Calculations on B3PS2 in R3m with diffusion Monte Carlo on cohesion (with LDA's fixed nodes, against r²SCAN+rVV10) yield a diffusion Monte Carlo correction to the cohesive energy of -0.18 eV per atom.
Calculations on SiO2 in P3121 with diffusion Monte Carlo on cohesion (with LDA's fixed nodes, against r²SCAN+rVV10) yield a diffusion Monte Carlo correction to the cohesive energy of -0.01 eV per atom.